Computed values

[transition-state theory on r2SCAN+rVV10] amorphous SiO2 with 4.1 OH per nm², reaction O-H* + SiH(NMe2)3 → O-SiH(NMe2)2* + HNMe2 (SiH(NMe2)3 = tris(dimethylamino)silane) at a full inhibitor layer of (dimethylamino)trimethylsilane (bound by SiMe3(NMe2) + H* → SiC3H9* + C2H7N; 2.8 per nm²), less one molecule per cell,, 1.45 nm² cell, gas at 10 Pa (remark: not checked against measurements; a higher saddle may lie on the way; an unconfirmed saddle; one patch of a glass that a learned potential made; the by-product is still bonded; the slab has a lower form; with estimated vibrations): log10 of the net rate per site in s⁻¹, ignoring competing reactions (150 °C) = -6.8, log10 of the net rate per site in s⁻¹, ignoring competing reactions (250 °C) = -6.1, log10 of the net rate per site in s⁻¹, ignoring competing reactions (350 °C) = -5.6